{"compound": "Mn2CoRhAs2", "space_group": "Pm", "method": "DFT (r2SCAN)", "bulk modulus [GPa]": 120}